DFT-r2SCAN run on InCa3 (P63/mmc) finished: EFG tensor eigenvalue Vzz for In = 1.34 ×10²¹ V/m², absolute value of the nuclear quadrupole coupling constant of indium = 25.0 MHz, position of the highest-frequency peak in the indium NQR spectrum = 4.16 MHz